At the GGA-PBE level, a sheet of Hf2ZrS6 (No. 162) (number of layers: 1) shows a calculated E_g of 1.13 eV. According to SevenNet-0 (machine-learned potential), the (100) facet of AlB2N3 (No. 119) (8.1 Å thick layer) has a surface energy per unit area of 1.56 J m-2. According to r²SCAN, the (11-20) facet of high-pressure rhombohedral KO3Cl (17.1 Å thick layer) has an electron affinity χ of 0.96 eV. At the GGA-PBEsol level, the (100) surface of NiAgIn4 (I422) (13.6 Å film) shows a density of electronic states g(E) within roughly 0.2 eV on either side of the Fermi level of 0.488 states/eV per atom. At the PBE0@PBE level, a sheet of 1T-HfS2 (3-layer-thick film) shows a calculated E_g (direct) of 3.624 eV. At the GGA-PBEsol level, Si on the Al site (Si_Al) in ordered In0.5Al0.5Sb (No. 115) (doped at 1 in 8, biaxially strained by -2.25% in the (001) plane) shows an a-axis lattice constant of 4.372 Å, a lattice constant c of 6.546 Å, an average of the 4 shortest interatomic distances from the doping site of 2.624 Å and an atomic volume change ΔΩ/Ω_0 of 0.748 %. According to SCAN, YBiAlGaO6 (No. 146) (remark: doubtful: it includes the strain energy of another functional's geometry) has an E_mix (ref. Bi2AlGaO6 and Y2AlGaO6, both R3) of 14.54 meV/atom. According to r²SCAN, the (010) facet of LaAsTe (No. 62) (8.3 Å thick layer) has a surface energy per unit area of 0.79 J m-2.